Simulation summary

We ran r2SCAN+rVV10 on monoclinic C$_5$H$_5$Cl$_2$Ru (C2/c, No. 15) and found that its mean electron effective mass is 17.00 electron masses.

We ran DFT-r2SCAN on rhombohedral Au2 Ba6 Pd1 Rh1 (R3, No. 146) and found that its resistivity times mean free path along worst axis is 41.6 ×10⁻¹⁶ Ω m².